Computed values

Compound  Space group  System  Theory  Remark  Result
gaseous ReBr2  -  name: rhenium dibromide  binary-encounter-Bethe (BEB) theory on G0W0 levels//ωB97X-D3(BJ)  not checked against measurements  maximum total EI cross section 14.6 Å²; peak position of the electron-impact ionization cross section 62 eV
alpha-Al2O3  -  technetium-on-aluminum substitution, spin-polarized, total moment 3 μB at charge state +1 and 2 μB at charge state 0  DD-r²SCAN  such values missed their lab check  E_em^vert (e⁻ capture, initial q = +1) 4.04 eV; optical ionization energy (vertical) for electron detrapping from charge 0 6.27 eV; vertical transition energy for radiative hole capture, initial charge state 0 3.87 eV; vertical photoionization energy for hole emission from charge state +1 6.11 eV
amorphous indium gallium zinc oxide with an atomic ratio of In:Ga:Zn = 1:1:4  -  hydroxyl's O at interstitial H (charge +1)  r²SCAN with a full core hole  such values missed their lab check; a learned potential made the glass; most sites include a lasting rearrangement of the glass  mean of 23 site-resolved O K-edge NEXAFS onsets (threshold of 0.25 Mb, spectra broadened by 1 eV and calibrated to the experimental peak of ZnO) 533.60 eV; min E_onset of the O K edge (23 sites, σ_abs = 0.25 Mb, broadening 1 eV, aligned to exp. ZnO peak) 532.39 eV; highest O K-edge XAS onset energy among 23 sites (at a cross section of 0.25 Mb, broadened by 1 eV, aligned to the experimental ZnO peak) 534.19 eV; 1σ spread in the O K-edge onset energy across 23 sites 0.43 eV; O K-edge XANES onset at 0.25 Mb (mean of the 4 sites with 1 Ga and 2 Zn nearest neighbours, broadened by 1 eV, energy scale aligned to the measured ZnO peak) 533.95 eV; O K-edge XANES onset at 0.25 Mb (mean of the 6 sites with 1 In and 2 Zn nearest neighbours, broadened by 1 eV, energy scale aligned to the measured ZnO peak) 533.54 eV
amorphous In-Zn-O with In:Zn = 1:1  -  O atom (bonded to 3 In and 1 Zn; 2.71 Å from the defect) at an O vacancy holding two H (charge +2; as one H on metal and a hydroxyl; the missing O was bonded to 2 In and 2 Zn; nearest metals Zn at 1.9 Å, In at 2.1 Å, Zn at 2.6 Å, In at 3.0 Å and In at 3.6 Å)  LAK on r²SCAN geometries  such values missed their lab check; a learned potential made the glass  nuclear quadrupole coupling constant C_Q of ¹⁷O -1.25 MHz
dissociative ionization of gaseous Cr(CO)4(N2) to Cr(CO)3(N2)⁺ + CO + 2e⁻ by electron impact  -  -  PBE0-D3(BJ)//ωB97X-D3(BJ)  -  reaction threshold energy from thermochemistry at 0 K 8.24 eV
freestanding (100)-oriented antipolar Pbca Hf0.5Zr0.5O2 thin film with a thickness of 4 cation layers  -  Miller indices referred to a 10.0 × 5.2 × 5.1 Å cell, alternating Hf and Zr planes, clean surface  r²SCAN+rVV10  not checked against measurements; it may have no barrier to the lower form; only metastable  surface energy (mean of both faces) 2.2 J/m^2; ΔE vs. bulk monoclinic (P21/c) 942.3 meV per cation; excess energy over the most stable geometry identified for the same slab 156 meV per cation; abs(E_vac(top face) − E_vac(bottom face)) 0.00 eV
P on Si's site with added H near the interface of nitrided SiO2 on the polar faces of 4H-SiC  -  0.7 Å deep on the 4H-SiC side of interface 1, nitrided SiO2/Si-face 4H-SiC(0001)  TASK  one site in one model; shallow levels aren't counted  equilibrium defect charge at E_F − E_V = 0, referenced to the 4H-SiC valence band 2 e; thermodynamically stable charge state with the Fermi level at the 4H-SiC CBM 0.00 e
V_O+H+F near the interface of amorphous HfO2 on amorphous InGaZnO4  -  5.7 Å into the a-HfO2 from interface 1  HISS  one site in one model; a lower structure may be missing; not checked against measurements  reaction energy of passivation referenced to H2 and F2 molecules (exothermic < 0), Fermi level at amorphous InGaZnO4 mid-gap -5.00 eV; HF-based passivation reaction energy (negative if exothermic), Fermi energy at mid-gap of amorphous InGaZnO4 -1.96 eV
amorphous In-Ga-O with In:Ga = 1:2  -  O atom (bonded to 1 In and 2 Ga at 1.84 to 2.09 Å), pristine structure from quench run 4  r²SCAN  such values missed their lab check; a learned potential made the glass  nuclear quadrupole coupling constant C_Q of ¹⁷O 4.87 MHz; quadrupolar asymmetry 0.54
amorphous indium gallium zinc oxide with an atomic ratio of In:Ga:Zn = 2:1:3  -  O atom (bonded to 4 In; 3.07 Å from the defect) at interstitial H (charge -1; as a hydroxyl; nearest metals Zn at 2.5 Å, Zn at 2.6 Å, Zn at 2.6 Å, Ga at 2.7 Å and In at 2.7 Å)  r²SCAN  such values missed their lab check; a learned potential made the glass; it may ionize in a larger cell; metals trap two of the electrons, and in HSE06 such forms are almost never as stable as charge +1  nuclear quadrupole coupling constant C_Q of ¹⁷O 2.59 MHz; quadrupolar asymmetry 0.54
β-Ga2O3  C2/m, monoclinic  germanium-on-gallium substitution next to a titanium-on-gallium substitution, charge +1, spin 1/2, on the Ga site with 4 O at a mean 1.84 Å and the Ga site with 6 O at a mean 2.00 Å, about C1 symmetry, nucleus: Ti with 6 O at 1.96 to 2.13 Å, part of the defect and with the most spin  HSE  transition-metal guests' couplings missed their lab check; the orbital term is left out, and may be large  dipolar hyperfine constant T for ⁴⁷Ti (A∥ = a_iso + 2T) 17.6 MHz
c-In2O3  -  vanadium-on-indium substitution, charge +1, spin 1/2, on the In site with 6 O at a mean 2.19 Å, about C2 symmetry, nucleus: In with 6 O at 2.13 to 2.26 Å, 3.35 Å from the atom with the most spin, mean of 2 alike  r²SCAN on HSE06 geometries  -  spin density integrated over the atom's Voronoi cell 0.006 electrons
the reaction SiBrI2* → SiI2* + Br* on Si-terminated HfSi(210) (axes b < c < a)  -  -  harmonic transition-state theory on RPBE//rev-vdW-DF2  the saddle is mainly another motion than the bond's breaking; further bonds break past the saddle  base-10 logarithm of the forward reaction rate constant in s⁻¹ at 200 °C 11.6; base-10 logarithm of the forward reaction rate constant in s⁻¹ at 300 °C 11.8; base-10 logarithm of the forward reaction rate constant in s⁻¹ at 400 °C 11.9; lg(k_rev/s⁻¹) at 300 °C, site-normalised, unit coverages 7.2
substitutional Hf on the Si site near the interface of orthorhombic Hf0.5Zr0.5O2(100) on amorphous SiO2  -  2.1 Å deep in the a-SiO2 layer measured from interface 2, bonded to 4 O  r²SCAN  one site in one model; shallow levels aren't counted; includes a wider rearrangement of the stack; its depth differs with its charge  stable charge state with the Fermi level at the VBM of orthorhombic Hf0.5Zr0.5O2 3 e; lowest-energy charge state with the Fermi level at the conduction-band minimum of orthorhombic Hf0.5Zr0.5O2 0.00 e
the reaction Mo(C6H6)2* → Mo(C6H6)* + C6H6* on Mo(110) precovered with 11.4 O per nm²  -  1.75 nm² cell  optB88-vdW//rev-vdW-DF2  the same calculation in rev-vdW-DF2 missed its lab check on clean surfaces' barriers; the layer has a lower arrangement that the search missed; the path may rise further; only an estimate, as no saddle converged  apparent activation energy relative to the gas-phase reactant -1.46 eV
gaseous BH2F  -  name: fluoroborane  binary-encounter-Bethe (BEB) theory on G0W0 levels//ωB97X-D3(BJ)  this method missed its lab check  maximum total EI cross section 3.55 Å²
O vacancy in the vicinity of the a-Al2O3/a-HfO2 interface  -  5.5 Å deep in the a-HfO2 layer measured from interface 1, bonded to 3 Hf  HSE  one site in one model; a metastable level; the glass itself may hold the carrier; not converged with the cell's size; a lower structure may be missing; this method missed its lab check  ε(+2/+1) − E_VBM, a-HfO2 4.65 eV; separation between the amorphous HfO2 conduction-band edge and the +2/+1 trap level, E_C − E_t 0.90 eV; ε(+2/+1) − E_VBM, a-Al2O3 4.83 eV; separation between the amorphous Al2O3 conduction-band edge and the +2/+1 trap level, E_C − E_t 0.61 eV
monoclinic HfO2  P2_1/c, monoclinic  silicon-on-hafnium substitution next to a titanium-on-hafnium substitution, charge +1, spin 1/2, about C1 symmetry, nucleus: O with 3 Hf at 2.04 to 2.14 Å, 4.8 Å from the atom with the most spin  DD-PBE0 on HSE06 geometries  a lower, rearranged state exists  isotropic hyperfine interaction with the oxygen-17 nucleus -4.79 MHz; A_dip(¹⁷O) (A∥ = A_iso + 2A_dip) -4.56 MHz; ¹⁷O C_Q 0.61 MHz; spin density integrated over the atom's Voronoi cell 0.026 electrons
clean InP(110)  -  surface In atom (bonded to 3 P, and to Cl of the adsorbate; 0.5 Å below the adsorbate-free surface's top heavy atom) beside intact adsorbed SiMe3Cl, θ = 0.68 nm⁻²  HSE06 ΔSCF on r²SCAN+rVV10 geometries  its lab check passed, but had no case like this; its calibration, in a metal, may not carry over  In 3d5/2 binding energy (referenced to the vacuum level of the adsorbate-free surface, calibrated to one measured line) 449.44 eV
Ge-substituted BP (F-43m, B-site dopant fraction 6.25%, dopant concentration 2.7×10²¹ cm⁻³)  -  periodic neutral impurities, r2SCAN lattice of the undoped host, spin-orbit coupling neglected  LAK on r²SCAN geometries  not checked against measurements  ratio of doped to pristine band group velocity at the Fermi level, with supercell folding corrected for 1.02; spectral weight retained by the unfolded band at E_F 88 %; proportion of the band's wavefunction weight on Ge sites at E = E_F 8.1 %; contribution of the replaced host atom to the band at the Fermi surface before doping 2.3 %
Re  P6_3/mmc, hexagonal  sodium impurity atoms dissolved  r²SCAN  this method missed its lab check on differences between solutes  equilibrium vacancy-mechanism diffusion activation energy Q, measured from its lowest-energy site 4.39 eV
amorphous Ga-Zn-O with Ga:Zn = 1:2  -  Zn atom (bonded to 4 O; 3.76 Å from the defect) at an O vacancy with one H 2.6 Å away (charge -1; as H on metal; the missing O was bonded to 4 Zn; the metals nearest to the vacant site are Zn at 1.5 Å, Zn at 1.6 Å, Zn at 1.8 Å, Zn at 2.1 Å and Zn at 3.5 Å)  r²SCAN  not checked against measurements; a learned potential made the glass; metals trap two of the electrons, and in HSE06 such forms are almost never as stable as charge +1; without the cell's charged background, about 0.2 eV higher per unit of positive charge; with the core hole its sign may differ  Zn 1s BE shift (initial state only) vs. mean Zn BE of the defect-free film -0.16 eV; initial-state Zn 1s core-level binding energy shift relative to the same atom in the defect-free structure -0.15 eV
zincblende GaAs  -  beryllium-on-gallium substitution next to a nitrogen-on-arsenic substitution, charge -1, C3v symmetry, local vibrational mode: the 2nd highest of 4, shared by the defect's N and Be, 2-fold degenerate  PBEsol at r²SCAN's lattice  -  harmonic vibrational frequency (64-site supercell, single k-point) 468 cm⁻¹
Au  Fm-3m, cubic  fluorine interstitial, F at its preferred site, with 4 Au in its coordination shell  r²SCAN  -  shortest F-Au interatomic distance 2.26 angstrom; F offset from the nearest ideal Au position 1.78 angstrom
interstitial Ni in amorphous GeSe  -  defect charge +3, E_F at mid-gap, mean over cells (lowest-energy site in each)  PBEsol on r²SCAN geometries  not checked against measurements; a learned potential made the glass; charge or spin leaves the guest in some cells  solution energy referenced to bulk Ni 0.53 eV; solution energy (atomic Ni reference) -4.93 eV
amorphous indium gallium zinc oxide with an atomic ratio of In:Ga:Zn = 3:2:1  -  O atom (bonded to 2 In and 1 Ga; to 2 In and 2 Ga without the defect; 2.58 Å from the defect) at interstitial H (charge -1; as H on metal; nearest metals Ga at 1.7 Å, In at 2.1 Å, In at 2.1 Å, In at 2.9 Å and Ga at 3.2 Å)  r²SCAN  not checked against measurements; a learned potential made the glass; usually not the lowest form at this charge; without the cell's charged background, about 0.2 eV higher per unit of positive charge; with the core hole its sign may differ  O 1s BE shift (initial state only) vs. mean O BE of the defect-free film -0.06 eV; initial-state O 1s core-level binding energy shift relative to the same atom in the defect-free structure 0.14 eV
Si(100)-2×1 slab with the dangling bond of every dimer atom saturated by one H  -  reaction Si-H* + SiH3(NMe2) → Si-SiH3* + HNMe2 (ligand exchange on a hydrogen-ended surface), computational cell spanning 1.18 nm^2  r²SCAN+rVV10  -  length of the new Si-Si bond in the product 2.33 Å
bare rutile SnO2(110)  -  ligand transfer O* + NbF5 → O-NbF4* + F*, which hands F to a top Sn atom (originally bonded to 5 O), 1.29 nm² cell  rev-vdW-DF2//r²SCAN+rVV10  not checked against measurements; sensitive to the slab's thickness; the ligand ends on another atom  reaction energy relative to the separated reactants -2.25 eV
[Mn(C2H4NO2)(OH)(H2O)3] dissolved in water  -  distorted octahedral, sextet, ligand bound by 1 amine N and 1 carboxyl O; ligand, in any protonation state: glycinate  ωB97M-V/SMD//B3LYP-D4 with no outer waters  -  Wiberg bond order between manganese and the coordinated carboxyl oxygen 0.17; Mn–N(amine) Wiberg bond index 0.17; manganese–hydroxo Wiberg bond order (WBO) 0.31; minimum Mn–water Wiberg bond order 0.10; max Wiberg BO for Mn–aqua bonds 0.12
[ReO3(C2HO4)(H2O)2] dissolved in water  -  distorted octahedral, singlet, ligand bound by 1 carboxyl O, protonated at carboxyl O; ligand, in any protonation state: oxalate  ωB97M-V/SMD//B3LYP-D4 with no outer waters  -  net atomic charge of rhenium from intrinsic atomic orbitals 2.19 e; intrinsic atomic orbital charge on the oxalate ligand -0.62 e; mean intrinsic atomic orbital (IAO) charge per oxo group -0.62 e; mean q_IAO per H₂O ligand 0.15 e; IAO charge on the most positive H 0.447 e
wurtzite GaN  P63mc  Hg on Ga's site, charge +1, spin 1, about Cs symmetry, nucleus: N with 3 Ga at 1.95 to 1.96 Å and 1 Hg at 2.29 Å, with the most spin, mean of 2 alike  DD-PBE0 on HSE06 geometries  -  isotropic ¹⁴N hfcc 8.90 MHz; ¹⁴N dipolar HFCC A_dip (A∥ = A_iso + 2A_dip) 12.1 MHz; ¹⁴N quadrupole coupling constant e²qQ/h 3.77 MHz; spin density integrated over the atom's Voronoi cell 0.512 electrons
zincblende ZnS  F-43m, cubic  phosphorus-on-zinc substitution  HSE  -  d_NN(P–S) at q = -1 2.30 angstrom; displacement of P from the lattice site in charge state -1 0.84 angstrom; d_NN(P–S) at q = -2 2.28 angstrom; displacement of P from the lattice site in charge state -2 1.42 angstrom